Formula; Space group; System; Theory; Remark; Result
hexagonal La2O3; P-3m1; Ge on La's site next to N on O's site; HSE; "the host may rearrange around Ge_La–N_O(-2); some electrons of Ge_La–N_O(-4) may be the host's own"; "(-2/-4) transition level above the valence band 4.58 eV; (-2/-4) transition level below the conduction band 0.73 eV"
ZnFeIrO6; P-31c; (0001) facet, terminated by Zn over 3 O; r²SCAN; -; work function Φ 5.1 eV
Ca3AsN; Pnma; lithium substituting for calcium (Li_Ca), Wyckoff position 8d at (0.22, 0.02, 0.72); HSE; -; "(0/-1) acceptor level above the valence band 0.00 eV; (0/-1) acceptor level below the conduction band 1.70 eV"
Si; -; sulfur–fluorine complex (S_Si–F_i); HSE; shallow levels aren't counted; "max. stable charge state 1 e; most negative stable charge state 0 e"
beta-Ga2O3; C2/m; lead substituting for gallium (Pb_Ga), on the 4i (0.34, 0, 0.19) site; DD-RSH-CAM; further charges may be stable; "(+1/-1) transition level above the valence band 4.53 eV; (+1/-1) transition level below the conduction band 1.20 eV"
Sr2Pd; Pnma; (101) facet, terminated by Sr over Pd; r²SCAN; -; work function Φ 2.5 eV
Ba3B6O11F2; P21; neutral F vacancy, site 2a at 0.37 0.93 0.39, F-rich; r²SCAN; -; "unrelaxed E_form 6.63 eV; Δμ_tot 1 μB"
fischesserite (Ag3AuSe2); -; arsenic substituting for selenium (As_Se); r2SCAN with HSE06 band edges; -; "(0/-1) acceptor level above the valence band 0.16 eV; (0/-1) acceptor level below the conduction band 0.73 eV"
WMo3; R-3m; (11-20) surface, ending in 2 Mo over WMo; r²SCAN; -; work function Φ 4.6 eV
Sc2TeO6; P42/mnm; tellurium monovacancy (V_Te); r2SCAN with HSE06 band edges; -; "(+4/+3) transition level above the valence band 0.33 eV; (+4/+3) transition level below the conduction band 4.02 eV; (+3/+2) triple donor level above the valence band 1.25 eV; (+3/+2) triple donor level below the conduction band 3.10 eV; (+2/+1) double donor level above the valence band 1.27 eV; (+2/+1) double donor level below the conduction band 3.08 eV"
Rb2WBr6; C2/m; (110) facet, terminated by RbBr3 over W, from the bulk band edges; r2SCAN+U+rVV10; -; EA 4.6 eV
wurtzite-derived Zn3MoN4; -; (010) facet, terminated by Zn2N2 over ZnMoN, from the bulk band edges; HSE; -; EA 2.9 eV